{"compound": "B2 InBi", "method": "r2SCAN+rVV10", "volumetric mass density [g cm⁻³]": 9.43, "cohesive energy of the solid [eV atom⁻¹]": 2.51, "N(E_F) [per eV per atom]": 0.52}
{"compound": "tetragonal Ba₂YTaO₆", "method": "DFT-r2SCAN", "volumetric mass density [g cm⁻³]": 7.05, "signed distance to the hull of all other phases (positive above) [meV per atom]": -85, "cohesive energy of the solid [eV atom⁻¹]": 6.80}
{"compound": "YTiSi", "space_group": "P4/nmm", "method": "DFT-r2SCAN", "ΔH_f [eV atom⁻¹]": -0.74}
{"compound": "corderoite (Hg3S2Cl2)", "space_group": "I213", "method": "DFT-HSE06", "ΔH_f [eV atom⁻¹]": -0.52}
{"compound": "CsRbCu2Se2", "space_group": "P21/m", "method": "the Bethe-Salpeter equation (on r2SCAN's bands)", "S_1 exciton binding energy (BSE) [eV]": 0.635, "energy separation from S_1 to the first bright excitonic state [meV]": 0.000, "energy of the first non-dark singlet exciton relative to the lowest singlet [meV]": 0.000, "total oscillator strength density of the lowest-lying bright exciton [per nm³]": 2.52, "oscillator strength f of the lowest-energy bright exciton, maximized over light polarization [per nm³]": 7.6, "ΔE_ST [meV]": 79.5}
{"compound": "Zr₃TiO₈", "space_group": "I4̄2m", "method": "DFT-r2SCAN", "optical dielectric constant": 5.26, "lowest optical phonon frequency ω_opt(Γ) [1/cm]": 103, "highest Γ-point phonon frequency including LO–TO splitting [1/cm]": 799, "mean polar phonon frequency [1/cm]": 129}
{"compound": "Ge₄Si", "space_group": "I4₁/a", "method": "r2SCAN+rVV10", "electron density-of-states effective mass [mₑ]": 1.26, "minimum directional electron effective mass [mₑ]": 0.21, "m*_e along the heaviest axis [mₑ]": 0.22, "vertical energy gap from the conduction band edge to the next band up [eV]": 0.80, "hole DOS mass [mₑ]": 0.84, "smallest principal effective mass of holes [mₑ]": 0.24}
{"compound": "LuBi(PO4)2", "space_group": "P3221", "method": "DFT-r2SCAN", "remark": "without LO-TO splitting", "highest optical phonon frequency at Γ [1/cm]": 1155}
{"compound": "NaMgRhH₆", "space_group": "F4̄3m", "method": "DFT (LDA)", "magnetic moment per atom [μ_B/atom]": 0.00}
{"compound": "LiCuO₂", "space_group": "P2₁/c", "method": "an optimally tuned hybrid with spin-orbit coupling", "calculated energy gap [eV]": 2.05}
{"compound": "LiNbPd6", "space_group": "P4/mmm", "method": "DFT-r2SCAN", "volumetric mass density [g cm⁻³]": 10.30, "signed distance to the hull of all other phases (positive above) [meV per atom]": -3, "cohesive energy of the solid [eV atom⁻¹]": 4.46, "N(E_F) [per eV per atom]": 0.71}
{"compound": "CuInSi₂As₄", "space_group": "I4̄", "method": "HSE06 with spin-orbit coupling", "calculated energy gap [eV]": 1.31}
{"compound": "CaSiN₂", "space_group": "Pna2₁", "system": "gap: HSE06, wavelength: 589, thickness: 500", "method": "r2SCAN+rVV10 with independent particles and HSE06's gap", "polarization-dependent absorption edge shift [eV]": 0.05, "absorption coefficient at 589 nm [per μm]": 0.00, "high-frequency dielectric constant ε_∞ in the independent-particle approximation": 4.25, "Abbe coefficient": 34.0}
{"compound": "Ba₂N", "space_group": "R3̄m", "method": "r2SCAN+D3", "ΔH_f [eV atom⁻¹]": -0.63}
{"compound": "VMo₂P₃", "space_group": "P6̄2m", "method": "DFT-r2SCAN", "volume [A^3/atom]": 14.0}
{"compound": "BaB₅C", "space_group": "P4mm", "method": "DFT-r2SCAN", "r2SCAN electron-phonon resistivity at 300 K in the lowest-resistivity direction [μΩ-cm]": 6.72, "resistivity ratio of the least conductive to the most conductive direction at the r2SCAN level": 1.08, "Ziman resistivity ρ_e-ph at T = 77 K (r²SCAN) [μΩ-cm]": 0.39, "temperature coefficient of the phonon-limited resistivity at 300 K in r2SCAN [% per K]": 0.595, "τ_Drude(300 K) [fs]": 23.9, "r2SCAN plasma frequency [eV]": 5.45}